[r2SCAN] BaMg2In2N4 (space group C2/m): computed E_gap = 1.38 eV
[r2SCAN+rVV10] RhSbTe (space group Pmn2_1), spin polarization neglected: computed E_gap = 0.00 eV
[HSE06] Cs4ON10 (space group C2): computed E_gap = 2.11 eV
[revTPSS] Co12Rh3Pt (space group Imm2): computed E_gap = 0.00 eV